Computed values

PBE+U predicts that Cr3Ni2O8 [Cmc2_1] has an enthalpy of formation of -1.77 eV/atom.
vdW-DF2 gives SnMn4C2As [P-6m2] (remark: not the ground state) an enthalpy of formation of 0.09 eV/atom.
r2SCAN predicts that CuNi2Al4Co [P4mm] has an enthalpy of formation of -0.55 eV/atom.
r²SCAN+D3(BJ)-ATM gives NbGeO4 [I-4] an enthalpy of formation of -1.95 eV/atom.